RuMgLaBaO6 (F-43m) by r²SCAN => energy of formation -2.63 eV/atom
Er3B5O12 (Pmna) by r²SCAN => energy of formation -3.21 eV/atom
Ti2VO5 (Cmcm) by r2SCAN+U => energy of formation -3.02 eV/atom
MgCd (Pmma) by r2SCAN+rVV10 => energy of formation -0.11 eV/atom; vs lab value: formation enthalpy -16 kJ/mol for MgCd (B19)
BiAc4Te3 (I4/mmm) by r²SCAN => energy of formation -1.66 eV/atom
Ti4GeC3 MAX phase by r²SCAN => energy of formation -0.96 eV/atom
ferroelectric orthorhombic zirconium(IV) oxide by r²SCAN => energy of formation -3.74 eV/atom; vs lab value: ZrO2 (monoclinic, P21/c): formation enthalpy -258.5 kcal/mol (298 K)
Sc3Cu3Zn (Cmcm) by r²SCAN => energy of formation -0.25 eV/atom
MoTa4As4 (I4/m) by r²SCAN => energy of formation -0.58 eV/atom
CrGeSe3 (R-3) by r2SCAN+rVV10 => energy of formation -0.57 eV/atom
GaCo4Mn2Ge (R-3m) by r²SCAN => energy of formation -0.26 eV/atom
Mn3K2S4 (P2/c) by r²SCAN => energy of formation -1.31 eV/atom
Nb6Ta5Hf (Immm) by r²SCAN => energy of formation 0.03 eV/atom
Ba2GeSe (Cmcm) by r²SCAN => energy of formation -1.52 eV/atom
pilsenite (Bi4Te3) by optB86b-vdW => energy of formation -0.17 eV/atom
Al3Ca2 (R-3m) by r²SCAN => energy of formation -0.33 eV/atom
ordered Hg0.5Zn0.5Te (I-42d) by r2SCAN+rVV10 => energy of formation -0.34 eV/atom
ZnPtGe (F-43m) by r²SCAN => energy of formation -0.40 eV/atom
Sc2N (Fd-3m) by r²SCAN => energy of formation -1.42 eV/atom
Cu3Sc (Pmmn) by r²SCAN => energy of formation -0.19 eV/atom
Fe2Bi5O12 (P1) by r2SCANh => energy of formation -1.25 eV/atom
Ti2AlGe3 (Amm2) by r2SCAN+rVV10 => energy of formation -0.50 eV/atom
melilite-type distrontium magnesium disilicate by r²SCAN => energy of formation -3.25 eV/atom; vs lab value: formation enthalpy -921.74 kcal/mol (298 K)
BeGeP2 (I-42d) by optB86b-vdW => energy of formation -0.31 eV/atom